When Rh$_4$Sn$_3$Sb (Pm) is calculated with r²SCAN, the unscreened free-electron (Drude) plasma energy is 4.49 eV, the smallest principal Drude plasma energy ħω_p is 2.81 eV, the lowest bulk plasmon energy is 16.49 eV, the solar absorptance α$_s$ (opaque) is 46 %, the visible light transmittance of a 10 nm film is 28 % and the width of the hyperbolic region is 0.00 eV.
When Ta$_2$SeS$_2$ (P2$_1$/m) is calculated with r²SCAN, the average net Bader charge per Ta atom is 1.55 e, the average net Bader charge per Se atom is -1.03 e and the average net Bader charge per S atom is -1.03 e.
We ran r2SCAN+rVV10 on NpSeBr (Pmmn) and found that its electron mass parallel to the b-axis is 3.2 m_0, its a-axis electron effective mass is 4.0 m_0 and its electron effective mass along [001] is 40 m_0.
We ran r²SCAN on Y$_2$Ag$_5$Al$_5$ (Pmmm) and found that its ρλ figure of merit along the worst transport axis is 19.0 ×10⁻¹⁶ Ω m².